First-principles data

## Sc2Pt2Al (space group Immm), on the lattice of Sc2Co2Al
PET-OMat-S (machine-learned potential) results
K0: 241 GPa

## orthorhombic Pt2CoPdNi4Si4 (space group Fmm2)
PET-OMAD-S (machine-learned potential) results
volume per atom: 12.1 Å³/atom

## tetragonal HfZrPt12In2 (space group I4/mmm)
MACE-MPA-0 (machine-learned potential) results
lowest zone-center optical phonon frequency (negative if imaginary): 67.14 1/cm

## monoclinic Sr2GeTe4 (space group P21/m)
GGA-PBEsol results
lowest zone-center optical phonon frequency (negative if imaginary): -43.98 1/cm

## NbW3S4Se4 (space group P-6m2)
HSE06+D3(BJ) results
calculated band gap: 0.00 eV

## monoclinic SrGaTaO5 (space group C2/c), -1.5% uniaxial strain along [010]
GGA-PBEsol results
harmonic average of the effective mass of holes over crystal directions: 2.570 m0
strain-induced change in total energy: 1.975 meV/atom
σ (uniaxial, tension positive): -2.917 GPa

## tetragonal InGa6P7 (space group I-4m2), -1% biaxial strain in the (110) plane
HSE results
calculated band gap: 2.13 eV

## ReNb2S3Se3 (space group P3m1)
r²SCAN+rVV10 results
remark: doubtful: it includes the strain energy of another functional's geometry
E_f: -0.76 eV atom⁻¹